Calculated properties

1. tetragonal Pt3RhNi2Al6 in I4mm, no. 107: PBEsol (remark: doubtful: the cell and its end members may not have kept one structure) ΔH_mix relative to Rh2NiAl3 (P4/mmm) and Pt2NiAl3 (P4/mmm) -3.361 meV/atom